W$_2$Se$_3$Te [P$\bar{3}$m1, no. 164], P-3m1 order with 6% unlike pairs
functional: rev-vdW-DF2
remark: doubtful: it includes the strain energy of another functional's geometry
energy relative to the P3m1 ordering with 6% unlike pairs: 1.766 meV atom⁻¹

Mo2Se3Te [P3m1], P3m1 order with 24% unlike pairs
functional: r2SCAN+D3(BJ)
energy relative to the P3m1 ordering with 6% unlike pairs: 0.001 meV atom⁻¹

WMoN$_2$ [P6$_3$/mmc, no. 194]
functional: r2SCAN
remark: doubtful
energy relative to the P3m1 ordering with 6% unlike pairs: -53.75 meV atom⁻¹